r²SCAN gives Li2Mg3Si2 in R3m a valence-band separation E_v1 − E_v2 of 0.00 eV. r²SCAN predicts that CoPt4 in I4/m, no. 87 has a N(E_F) of 0.89 per eV per atom. r2SCAN+U gives SrMn4F12 in Im-3m, no. 229 a d_NN(Mn–F) of 2.01 Å and a d_NN(Sr–F) of 2.68 Å. r²SCAN gives Ta9O21(AsO4) in I-4, no. 82 an elastic constant C11 of 325 GPa, an elastic constant C12 of 101 GPa, an elastic constant C13 of 125 GPa, an elastic constant C33 of 369 GPa, an elastic constant C44 of 56.8 GPa and an elastic constant C66 of 147 GPa.